Computed values

According to TASK, an O vacancy with added 2 H near the interface of amorphous Al2O3 on ZnO(11-20) (0.5 Å into the ZnO from interface 1) (remark: one site in one model; shallow levels aren't counted; the passivant doesn't stay bonded at the defect; a nearby site is lower; a lower state of another sort isn't counted) has a stable charge with the Fermi level at the VBM of ZnO of 4 e and a stable charge with the Fermi level at the CBM of ZnO of 2 e.